{"formula": "Sc6GeTe3S2", "sg": "No. 5", "xc": "r2SCAN+SOC", "remark": "doubtful: it includes the strain energy of another functional's geometry", "mixing enthalpy with respect to C2/m Sc6GeS5 and C2/m Sc6GeTe5 [meV per atom]": 53.39}